First-principles data

Task: estimate the BEEF-vdW result for Zn2BaCs2Se4 (C2/m) (remark: without LO-TO splitting).
Answer: top zone-centre optical mode 220 cm^-1

Task: estimate the DFT (r2SCAN) result for TiRbSe2 (C2/c).
Answer: magnetic moment 0.25 μB/atom